Calculations on AlH(N(CH3)2)2 adsorbed on Al/Rh-terminated RhAl(110) with optB88-vdW//rev-vdW-DF2 (remark: the same calculation in rev-vdW-DF2 missed its lab check) yield an energy of adsorption (negative = exothermic) of -3.35 eV and a formation energy ΔEf with respect to solid aluminum and gaseous CH4, NH3 and H2 of 0.03 eV. Calculations on CuCl adsorbed on Al-terminated θ-CuAl2(001) precovered with 4.1 CH3 per nm² (1.46 nm² cell) with RPBE//rev-vdW-DF2 (remark: the same calculation in rev-vdW-DF2 missed its lab check on clean surfaces; the surface itself rearranges; an adsorbed state may be short-lived; it may split as it lands) yield an energy of adsorption (negative = exothermic) of -2.56 eV and a change in adsorption energy relative to the clean surface (positive = weaker binding) of 0.17 eV.